First-principles data

| compound | space group | theory | CBM effective mass [m₀] |
|---|---|---|---|
| Cd₆S₂Te₃Se | P1, No. 1 | DFT-LDA | 0.07 |